Computed values

| Formula | Symmetry | Method | Remark | Formation energy [eV per atom] |
|---|---|---|---|---|
| K2Na2HgAs2 | R-3m | LDA | doubtful: it includes the strain energy of another functional's geometry | -0.39 |